Computed values

Task: estimate the r²SCAN+rVV10 result for Cs₂AgCoBr₆ [Fm3̄m].
Answer: ΔEf -1.15 eV/atom

Q: What does r²SCAN give for IrTcF₈ [C2/c]?
A: The cell volume per atom is 12.9 A^3/atom.